Computed values

1. monoclinic ZrO2 [P21/c, monoclinic], N_O defect, charge -1, on the O site with 4 Zr at 2.15 to 2.27 Å, atom: Zr with 6 O at 2.07 to 2.28 Å and 1 N at 2.13 Å, 2.1 Å from the defect: r2SCAN ΔSCF (remark: such values missed their lab check, which had only other elements) Zr 3d binding energy shift with respect to the pristine bulk -0.65 eV, initial-state component of the zirconium 3d XPS chemical shift, referenced to the defect-free host -0.52 eV, core-hole screening component of the zirconium 3d XPS chemical shift vs. the defect-free crystal -0.13 eV
2. ordered Hf0.5Zr0.5O2 [Pc, monoclinic], La_Zr defect, polar orthorhombic phase, Hf and Zr in alternate (001) planes, charge -1, atom: Zr with 7 O at 1.98 to 2.30 Å, 3.8 Å from the defect: HSE06 ΔSCF on r2SCAN geometries (remark: such values missed their lab check, which had only other elements) Zr 3d binding energy shift with respect to the pristine bulk -0.29 eV